## Ca3Al3SbSi2O14 [P321]
r2SCAN results
mean phonon frequency (Ca): 191 cm-1
mean phonon frequency (Al): 464 cm-1
mean phonon frequency (Sb): 249 cm-1
mean phonon frequency (Si): 595 cm-1
mean phonon frequency (O): 492 cm-1

## Zn2Cr3O8 [P63mc]
r2SCAN+U results
mean phonon frequency (Zn): 180 cm-1
mean phonon frequency (Cr): 318 cm-1
mean phonon frequency (O): 465 cm-1

## C2H13B11KNO [C2/m]
r2SCAN+rVV10 results
mean phonon frequency (K): 99 cm-1
mean phonon frequency (B): 724 cm-1
mean phonon frequency (C): 856 cm-1
mean phonon frequency (O): 470 cm-1
mean phonon frequency (N): 749 cm-1
mean phonon frequency (H): 1435 cm-1

## Ca3CuRhO6 [C2/c]
r2SCAN results
mean phonon frequency (Ca): 207 cm-1
mean phonon frequency (Cu): 211 cm-1
mean phonon frequency (Rh): 268 cm-1
mean phonon frequency (O): 396 cm-1

## MnInCr2O6 [P1]
r2SCAN+U results
mean phonon frequency (Mn): 272 cm-1
mean phonon frequency (In): 174 cm-1
mean phonon frequency (Cr): 312 cm-1
mean phonon frequency (O): 458 cm-1

## jadeite (NaAlSi2O6)
r2SCAN results
mean phonon frequency (Na): 214 cm-1
mean phonon frequency (Al): 403 cm-1
mean phonon frequency (Si): 602 cm-1
mean phonon frequency (O): 538 cm-1

## ZnAl2Se3S [P1]
r2SCAN results
mean phonon frequency (Zn): 142 cm-1
mean phonon frequency (Al): 319 cm-1
mean phonon frequency (Se): 153 cm-1
mean phonon frequency (S): 257 cm-1

## Ag2MnGeTe4 [I-42m]
r2SCAN+rVV10 results
mean phonon frequency (Ag): 83 cm-1
mean phonon frequency (Mn): 146 cm-1
mean phonon frequency (Ge): 173 cm-1
mean phonon frequency (Te): 106 cm-1